First-principles data

the reaction cyclo[C(CHCH)CHCHCHCHCH]* + O* → cyclo[C(CHCH)CCHCHCHCH]* + OH* on Mo(321) by harmonic transition-state theory on optB88-vdW//rev-vdW-DF2 (remark: the same calculation in rev-vdW-DF2 missed its lab check on barriers; the barrier may be too low, as DFT didn't follow the whole path; a lower minimum lies just before the saddle) => log10 of the forward rate constant in s⁻¹ at 200 °C, per site at unit coverages -1.0, log10 of the forward rate constant in s⁻¹ at 300 °C, per site at unit coverages 1.4, log10 of the forward rate constant in s⁻¹ at 400 °C, per site at unit coverages 3.1